DFT results

Compound; Symmetry; Functional; Formation energy per atom [eV/atom]
Ge3As2Se6; R-3m, #166; r2SCAN+D4; -0.12